Computed values

compound & system & functional & remark & surface stress σ$_s$ parallel to the 5.06 Å side of the cell (+ tensile, − compressive) [N/m] & surface stress f$_⊥$ (perpendicular to the 5.06 Å cell edge, positive for tension) [N/m] & absolute value of the shear surface stress τ$_{xy}$ with x parallel to the 5.06 Å lattice vector [N/m] \\
\hline
freestanding Hf$_{0.5}$Zr$_{0.5}$O$_2$ membrane with (100) faces and 6 cation layers, derived from the antipolar orthorhombic Pbca polymorph & indices in the a, b, c = 10.0, 5.2, 5.1 Å setting, Hf/Zr alternating plane by plane, after adsorption of 1 HF per side per 27 Å² cell & r2SCAN+rVV10 & not checked against measurements & -2.60 & 0.26 & 0.02 \\